First-principles data

Q: What does r2SCAN+rVV10 give for the ligand transfer F* + HfCl4 → Cl* + HfFCl3, which hands Cl to a top La atom (originally bonded to 9 F) on LaF3(0001) (1.33 nm² cell)?
A: The chlorine-lanthanum distance in the transition-state geometry, for the bond that forms is 2.79 angstrom, the hafnium-fluorine distance in the transition-state geometry, for the bond that forms is 2.09 angstrom, the interatomic Hf-Cl distance in the activated complex (bond cleaved by the reaction) is 2.89 angstrom, the interatomic F-La distance in the activated complex (bond cleaved by the reaction) is 3.59 angstrom and the lower bound on the imaginary frequency of the first-order saddle point is 50 1/cm.